Calculated properties

PBEsol on r²SCAN+rVV10 geometries run on perovskite-phase CaTiO3, (111) film at 0% biaxial strain, space group Pnma, pseudocubic axes a ≤ b ≤ c (remark: not checked against measurements; its symmetry isn't settled) finished: average calcium Born charge along a = 2.41 e, bb component of the Born effective charge tensor averaged over Ca sites = 2.45 e, mean Ca Born charge Z* parallel to the c axis = 2.45 e, average titanium Born charge along a = 7.04 e, bb component of the Born effective charge tensor averaged over Ti sites = 6.97 e, mean Ti Born charge Z* parallel to the c axis = 6.97 e